Computed values

crystal  space group  theory  remark  enthalpy of mixing ΔH_mix from the P-31c end members ThPbI6 and ThPbBr6 [meV/atom]
ThPbI2Br4  Cc, monoclinic  MS1  doubtful: it includes the strain energy of another functional's geometry  1.792